In experiments on SnS2 (P-3m1), the ionisation energy is 6.44 eV (single crystal, 300 K, slight surface contamination, possible band bending, XPS). PBE+D3 gives a 2D form of 2H-SnS₂ (P-3m1) (1-layer slab) an ionization energy of 6.93 eV.

DFT (PBEsol) gives RbAuI₃ (C2/m) a hole mass (harmonic mean over directions) of 0.265 m_e.